[PET-OMAD-S (machine-learned potential)] Cs6BiSbSe6 (R3m, no. 160): incompressibility = 12 GPa
[optB88-vdW] HfPtS2Se2 (Cm, no. 8): incompressibility = 38 GPa
[GFN1-xTB (tight binding)] Ti-Ir compound TiIr7 (Fm-3m, no. 225): incompressibility = 192 GPa
[PET-OMat-S (machine-learned potential)] titanium ruthenium germanide TiRu4Ge3 (I4/mmm, no. 139): incompressibility = 211 GPa
[MACE-MPA-0 (machine-learned potential)] Gd3NiAl3Ge2 (P-62m): incompressibility = 80 GPa
[MACE-MPA-0 (machine-learned potential)] Hf-Fe-Ni compound Hf2FeNi9 (P4/mmm, no. 123): incompressibility = 188 GPa
[Stillinger-Weber (force field)] Hg3Zn4Te7 (R3m), R3m order with 43% unlike pairs: incompressibility = 49 GPa
[r²SCAN] trihafnium tetranitride (Hf3N4) (Pnma, no. 62): incompressibility = 219 GPa; vs experimental value: Hf3N4 (phase not stated): bulk modulus 227 GPa
[r²SCAN] Cu2GeSe3 (Cm): incompressibility = 65 GPa
[MACE-MPA-0 (machine-learned potential)] NbPdSi (Imma): incompressibility = 240 GPa
[r²SCAN] magnesium copper aluminum sulfide Mg2CuAlS4 (I-42m, no. 121), lattice parameters set to Mg2CuAlSe4 values: incompressibility = 33 GPa
[EAM (force field)] Ta-W compound Ta3W (Immm, no. 71): incompressibility = 216 GPa
[HSE06] YZn2Al (P63/mmc): incompressibility = 74 GPa
[PET-OMat-S (machine-learned potential)] Ni-Au-Ag-Sn compound NiAuAgSn2 (P3m1, no. 156): incompressibility = 84 GPa
[MACE-MPA-0 (machine-learned potential)] titanium monosulphide (TiS) (I4_1md, no. 109): incompressibility = 165 GPa
[PET-OMat-S (machine-learned potential)] PdSi3 (Pmmn): incompressibility = 111 GPa
[MACE-MPA-0 (machine-learned potential)] Mg-Ir-Ni-In compound Mg4IrNiIn2 (P-6m2, no. 187): incompressibility = 68 GPa
[rev-vdW-DF2] titanium zirconium tin selenide TiZrSnSe6 (P312, no. 149): incompressibility = 33 GPa
[r²SCAN] ordered Sr0.5Ba0.5O2 (C2/m, no. 12): incompressibility = 81 GPa
[r²SCAN] pyrochlore lead pyrotantalate (Fd-3m, no. 227): incompressibility = 173 GPa
[rev-vdW-DF2] boron(III) chloride (BCl3) (P6_3/m, no. 176), at a pressure of 8 GPa: incompressibility = 50 GPa
[PET-OMat-S (machine-learned potential)] SnTiVN4 (Cmc21): incompressibility = 179 GPa
[SevenNet-l3i5 (machine-learned potential)] ordered Cd0.25Hg0.5Zn0.25S (P3m1, no. 156): incompressibility = 54 GPa
[PET-OMat-S (machine-learned potential)] La4BiAs2Te (Imma, no. 74): incompressibility = 57 GPa
[r²SCAN] Pt-Cu-Al compound PtCu3Al (Imm2, no. 44): incompressibility = 171 GPa
[MACE-MPA-0 (machine-learned potential)] ordered Cd0.5Hg0.5Se0.25Te0.75 (Amm2, no. 38): incompressibility = 35 GPa
[HSE06] sodium titanium nitride Na2TiN2 (P-3m1, no. 164): incompressibility = 42 GPa
[PET-OMat-S (machine-learned potential)] Mg2Fe3Ge (R-3m): incompressibility = 97 GPa
[r²SCAN] Zr2PdCu (P4/mmm): incompressibility = 138 GPa
[PET-OMAD-S (machine-learned potential)] Nb2Rh2InSb (I-42d): incompressibility = 154 GPa
[PET-OMAD-S (machine-learned potential)] gold niobium nitride AuNbN2 (R-3m, no. 166): incompressibility = 205 GPa
[PET-OMAD-S (machine-learned potential)] ordered Rb1.5KLi0.5Sb (R-3m, no. 166): incompressibility = 13 GPa